Relaxed structures from a DFT study of Hf at the (10-12)[1-210] symmetric tilt grain boundary in hcp Ru

They can include metastable forms and reference structures, such as a clean host or a free molecule. Learned potentials proposed many of the starting structures, and made any amorphous part.

A slab (HfRu127), relaxed in r2SCAN with the first 24 atoms held:
128
Lattice="5.4082 6.3328 0 -5.4082 6.3328 0 0 0 37.48" pbc="T T F"
Ru -1.355 2.979 18.369
Ru 1.349 2.979 18.369
Ru -1.355 9.312 18.369
Ru 1.349 9.312 18.369
Ru -4.059 5.704 19.002
Ru -1.355 5.704 19.002
Ru 1.349 5.704 19.002
Ru 4.053 5.704 19.002
Ru -0.003 1.263 20.306
Ru -2.707 3.853 20.322
Ru -0.003 3.853 20.322
Ru 2.701 3.853 20.322
Ru -2.707 7.596 20.306
Ru -0.003 7.596 20.306
Ru 2.701 7.596 20.306
Ru -0.003 10.186 20.322
Ru -4.059 5.711 21.623
Ru -1.355 5.711 21.623
Ru 1.349 5.712 21.623
Ru 4.053 5.711 21.623
Ru -1.355 2.977 22.276
Ru 1.349 2.977 22.276
Ru -1.355 9.31 22.276
Ru 1.349 9.31 22.276
Ru -4.064 6.79 6.492
Ru -1.36 6.79 6.492
Ru 1.344 6.79 6.492
Ru 4.048 6.79 6.492
Ru -0.006 2.444 7.447
Ru -2.71 8.777 7.447
Ru -0.006 8.777 7.447
Ru 2.698 8.777 7.447
Ru -2.711 5.091 7.915
Ru -0.007 5.091 7.915
Ru 2.697 5.091 7.915
Ru -0.007 11.424 7.915
Ru -4.063 7.076 8.951
Ru -1.359 7.076 8.951
Ru 1.345 7.076 8.951
Ru 4.049 7.076 8.951
Ru -1.358 3.34 9.515
Ru 1.346 3.34 9.515
Ru -1.358 9.672 9.515
Ru 1.346 9.673 9.515
Ru -2.71 5.334 10.546
Ru -0.006 5.334 10.546
Ru 2.698 5.334 10.546
Ru -0.006 11.667 10.546
Ru -0.006 1.602 11.075
Ru -2.71 7.935 11.075
Ru -0.006 7.935 11.075
Ru 2.698 7.935 11.075
Ru -1.358 3.619 12.14
Ru 1.346 3.619 12.14
Ru -1.358 9.952 12.14
Ru 1.346 9.952 12.14
Ru -4.062 6.201 12.645
Ru -1.358 6.201 12.645
Ru 1.346 6.201 12.645
Ru 4.05 6.201 12.645
Ru -0.005 1.876 13.7
Ru -2.709 8.209 13.7
Ru -0.005 8.209 13.7
Ru 2.699 8.209 13.7
Ru -2.709 4.471 14.235
Ru -0.005 4.471 14.235
Ru 2.699 4.471 14.235
Ru -0.005 10.803 14.235
Ru -4.061 6.486 15.286
Ru -1.357 6.486 15.286
Ru 1.347 6.486 15.286
Ru 4.051 6.486 15.286
Ru -1.357 2.741 15.786
Ru 1.347 2.741 15.787
Ru -1.357 9.074 15.786
Ru 1.347 9.074 15.786
Ru -2.707 4.732 16.863
Ru -0.003 4.731 16.863
Ru 2.701 4.732 16.863
Ru -0.003 11.064 16.863
Ru -0.004 0.982 17.398
Ru -2.708 7.314 17.398
Ru -0.004 7.314 17.398
Ru 2.7 7.315 17.399
Ru -0.004 0.979 23.23
Ru -2.707 7.311 23.23
Ru -0.003 7.312 23.229
Ru 2.701 7.304 23.249
Ru -2.707 4.72 23.772
Ru -0.004 4.728 23.769
Ru 2.701 4.722 23.773
Ru -0.001 11.061 23.769
Ru -1.353 2.734 24.859
Ru 1.35 2.74 24.857
Ru -1.356 9.073 24.857
Ru 1.347 9.066 24.86
Ru -4.063 6.486 25.327
Ru -1.351 6.487 25.327
Ru 1.348 6.486 25.334
Ru 4.055 6.486 25.334
Ru -2.707 4.467 26.388
Ru 0.003 4.462 26.401
Ru 2.701 4.462 26.421
Ru -0.011 10.794 26.401
Ru -2.707 8.197 26.946
Ru 2.701 8.174 26.945
Ru 0 1.863 26.951
Ru -0.005 8.196 26.95
Ru -4.052 6.204 27.96
Ru -1.36 6.205 27.959
Ru 1.357 6.189 27.975
Ru 4.048 6.189 27.974
Ru -1.343 3.616 28.505
Ru 1.352 3.577 28.534
Ru -1.358 9.909 28.535
Ru 1.336 9.947 28.505
Ru 2.703 8.016 29.532
Ru -0.024 1.573 29.589
Ru -2.706 7.95 29.572
Ru 0.021 7.905 29.588
Ru -2.706 5.297 30.027
Ru -0.069 5.297 30.033
Ru 0.064 11.63 30.033
Hf 2.702 5.473 30.358
Ru -1.347 3.311 30.988
Ru 1.322 3.264 31.022
Ru -1.325 9.597 31.022
Ru 1.344 9.645 30.988

A slab (HfRu127), relaxed in r2SCAN with the first 24 atoms held:
128
Lattice="5.4082 6.3328 0 -5.4082 6.3328 0 0 0 37.48" pbc="T T F"
Ru -1.355 2.979 18.369
Ru 1.349 2.979 18.369
Ru -1.355 9.312 18.369
Ru 1.349 9.312 18.369
Ru -4.059 5.704 19.002
Ru -1.355 5.704 19.002
Ru 1.349 5.704 19.002
Ru 4.053 5.704 19.002
Ru -0.003 1.263 20.306
Ru -2.707 3.853 20.322
Ru -0.003 3.853 20.322
Ru 2.701 3.853 20.322
Ru -2.707 7.596 20.306
Ru -0.003 7.596 20.306
Ru 2.701 7.596 20.306
Ru -0.003 10.186 20.322
Ru -4.059 5.711 21.623
Ru -1.355 5.711 21.623
Ru 1.349 5.712 21.623
Ru 4.053 5.711 21.623
Ru -1.355 2.977 22.276
Ru 1.349 2.977 22.276
Ru -1.355 9.31 22.276
Ru 1.349 9.31 22.276
Ru -4.06 6.784 6.492
Ru -1.355 6.784 6.492
Ru 1.349 6.784 6.492
Ru 4.053 6.784 6.492
Ru -0.001 2.438 7.447
Ru -2.705 8.771 7.447
Ru -0.001 8.771 7.447
Ru 2.703 8.771 7.447
Ru -2.706 5.085 7.915
Ru -0.002 5.085 7.915
Ru 2.702 5.085 7.915
Ru -0.002 11.418 7.915
Ru -4.059 7.071 8.951
Ru -1.354 7.071 8.951
Ru 1.35 7.071 8.951
Ru 4.054 7.071 8.951
Ru -1.354 3.335 9.515
Ru 1.35 3.335 9.515
Ru -1.354 9.667 9.515
Ru 1.35 9.667 9.515
Ru -2.706 5.329 10.546
Ru -0.002 5.329 10.546
Ru 2.702 5.329 10.546
Ru -0.002 11.662 10.546
Ru -0.002 1.598 11.075
Ru -2.706 7.931 11.075
Ru -0.002 7.931 11.075
Ru 2.702 7.931 11.075
Ru -1.355 3.615 12.141
Ru 1.349 3.615 12.141
Ru -1.355 9.948 12.141
Ru 1.35 9.948 12.141
Ru -4.059 6.197 12.646
Ru -1.355 6.197 12.646
Ru 1.349 6.197 12.646
Ru 4.054 6.197 12.645
Ru -0.003 1.873 13.7
Ru -2.707 8.206 13.7
Ru -0.003 8.206 13.7
Ru 2.701 8.206 13.7
Ru -2.707 4.468 14.235
Ru -0.003 4.468 14.235
Ru 2.701 4.468 14.235
Ru -0.003 10.801 14.235
Ru -4.059 6.483 15.286
Ru -1.355 6.483 15.286
Ru 1.349 6.483 15.286
Ru 4.053 6.483 15.286
Ru -1.355 2.74 15.786
Ru 1.349 2.74 15.786
Ru -1.355 9.073 15.786
Ru 1.349 9.072 15.786
Ru -2.707 4.73 16.863
Ru -0.002 4.73 16.863
Ru 2.702 4.73 16.863
Ru -0.002 11.063 16.863
Ru -0.003 0.981 17.398
Ru -2.707 7.314 17.398
Ru -0.003 7.314 17.398
Ru 2.701 7.314 17.399
Ru -0.003 0.98 23.233
Ru -2.706 7.315 23.237
Ru -0.005 7.315 23.237
Ru 2.701 7.313 23.233
Ru -2.704 4.73 23.765
Ru -0.004 4.73 23.765
Ru 2.701 4.73 23.763
Ru -0.002 11.063 23.764
Ru -1.355 2.734 24.867
Ru 1.346 2.74 24.859
Ru -1.354 9.072 24.859
Ru 1.353 9.073 24.86
Ru -4.059 6.481 25.335
Ru -1.354 6.484 25.339
Ru 1.35 6.481 25.334
Ru 4.054 6.491 25.345
Ru -2.713 4.464 26.395
Ru 0.004 4.464 26.395
Ru 2.694 4.484 26.393
Ru 0.005 10.816 26.393
Ru -0.004 1.856 26.945
Ru -2.705 8.208 26.943
Ru -0.004 8.208 26.943
Ru 2.704 8.189 26.945
Ru -4.05 6.209 27.952
Ru -1.354 6.225 27.971
Ru 1.343 6.208 27.952
Ru 4.055 6.186 27.988
Ru -1.355 3.608 28.522
Ru 1.361 3.609 28.547
Ru 1.338 9.942 28.547
Ru -1.355 9.958 28.545
Ru -0.004 1.615 29.577
Ru -2.74 7.918 29.564
Ru 0.032 7.918 29.563
Ru 2.704 7.947 29.577
Ru -2.702 5.318 30.026
Ru -0.004 5.318 30.025
Ru 2.66 5.339 30.025
Ru 0.042 11.671 30.026
Ru -1.354 3.326 30.981
Ru 1.268 3.327 31.016
Ru 1.431 9.659 31.016
Hf -1.355 9.6 31.202

A slab (HfRu127), relaxed in r2SCAN with the first 24 atoms held:
128
Lattice="5.4082 6.3328 0 -5.4082 6.3328 0 0 0 37.48" pbc="T T F"
Ru -1.355 2.979 18.369
Ru 1.349 2.979 18.369
Ru -1.355 9.312 18.369
Ru 1.349 9.312 18.369
Ru -4.059 5.704 19.002
Ru -1.355 5.704 19.002
Ru 1.349 5.704 19.002
Ru 4.053 5.704 19.002
Ru -0.003 1.263 20.306
Ru -2.707 3.853 20.322
Ru -0.003 3.853 20.322
Ru 2.701 3.853 20.322
Ru -2.707 7.596 20.306
Ru -0.003 7.596 20.306
Ru 2.701 7.596 20.306
Ru -0.003 10.186 20.322
Ru -4.059 5.711 21.623
Ru -1.355 5.711 21.623
Ru 1.349 5.712 21.623
Ru 4.053 5.711 21.623
Ru -1.355 2.977 22.276
Ru 1.349 2.977 22.276
Ru -1.355 9.31 22.276
Ru 1.349 9.31 22.276
Ru 1.302 6.875 6.433
Ru 4.1 6.877 6.432
Ru -4.094 6.738 6.474
Ru -1.32 6.738 6.475
Ru 0.048 2.478 7.444
Ru -2.706 8.622 7.42
Ru -0.048 8.811 7.444
Ru 2.703 8.761 7.445
Hf 2.705 4.928 7.604
Ru -2.704 5.064 7.918
Ru -0.041 5.075 7.927
Ru 0.041 11.407 7.926
Ru 1.345 7.082 8.948
Ru 4.06 7.081 8.948
Ru -4.067 7.061 8.964
Ru -1.344 7.061 8.965
Ru -1.343 3.339 9.518
Ru 1.34 3.314 9.524
Ru -1.343 9.647 9.524
Ru 1.34 9.671 9.519
Ru -2.706 5.313 10.536
Ru 0.01 5.329 10.541
Ru 2.703 5.343 10.539
Ru -0.013 11.662 10.54
Ru 0.004 1.594 11.084
Ru -2.705 7.926 11.079
Ru -0.006 7.927 11.084
Ru 2.703 7.909 11.054
Ru -1.355 3.606 12.138
Ru 1.353 3.615 12.146
Ru -1.356 9.948 12.147
Ru 1.351 9.939 12.139
Ru -4.059 6.19 12.649
Ru -1.353 6.19 12.649
Ru 1.348 6.2 12.651
Ru 4.057 6.2 12.651
Ru -0.004 1.864 13.695
Ru -2.706 8.2 13.7
Ru 0 8.197 13.695
Ru 2.702 8.201 13.694
Ru -2.706 4.455 14.224
Ru -0.003 4.465 14.235
Ru 2.702 4.461 14.236
Ru -0.001 10.798 14.235
Ru -4.058 6.483 15.29
Ru -1.355 6.483 15.29
Ru 1.348 6.482 15.288
Ru 4.055 6.481 15.287
Ru -1.355 2.739 15.787
Ru 1.349 2.739 15.786
Ru -1.355 9.071 15.786
Ru 1.35 9.072 15.787
Ru -2.706 4.731 16.863
Ru -0.002 4.729 16.862
Ru 2.702 4.727 16.862
Ru -0.002 11.062 16.862
Ru -0.004 0.98 17.4
Ru -2.707 7.309 17.393
Ru -0.002 7.313 17.399
Ru 2.701 7.312 17.396
Ru -0.003 0.98 23.232
Ru -2.707 7.313 23.231
Ru -0.003 7.313 23.232
Ru 2.701 7.313 23.231
Ru -2.706 4.731 23.766
Ru -0.002 4.731 23.766
Ru 2.702 4.731 23.766
Ru -0.002 11.063 23.766
Ru -1.354 2.743 24.86
Ru 1.35 2.743 24.86
Ru -1.354 9.076 24.86
Ru 1.35 9.075 24.86
Ru -4.058 6.491 25.33
Ru -1.354 6.491 25.33
Ru 1.35 6.49 25.33
Ru 4.054 6.49 25.33
Ru -2.706 4.472 26.396
Ru -0.002 4.472 26.396
Ru 2.702 4.472 26.395
Ru -0.002 10.805 26.396
Ru -0.001 1.861 26.942
Ru -2.705 8.194 26.942
Ru -0.001 8.194 26.942
Ru 2.703 8.194 26.942
Ru -4.057 6.204 27.968
Ru -1.353 6.204 27.968
Ru 1.351 6.204 27.968
Ru 4.056 6.204 27.968
Ru -1.354 3.608 28.524
Ru 1.35 3.608 28.524
Ru -1.354 9.941 28.524
Ru 1.35 9.941 28.524
Ru -0.001 1.622 29.575
Ru -2.706 7.955 29.575
Ru -0.001 7.955 29.575
Ru 2.703 7.955 29.575
Ru -2.704 5.313 30.03
Ru 0 5.313 30.03
Ru 2.704 5.313 30.03
Ru 0 11.646 30.03
Ru -1.353 3.325 30.985
Ru 1.351 3.325 30.985
Ru -1.353 9.658 30.985
Ru 1.351 9.658 30.985
